Simulation summary

monoclinic Y6TeSe2S3 (space group C2/m) was studied in DFT-r2SCAN, where its color coordinate L* equals 78, its a* (CIELAB colour) equals -1, its CIE 1976 b* coordinate equals 28 and its chroma C* equals 28.